DFT results

According to r²SCAN, stannite-type copper zinc germanium selenide (+2% uniaxial strain along [110]) has a strain energy E_s of 2.172 meV per atom and a uniaxial stress σ (positive in tension) of 1.584 GPa.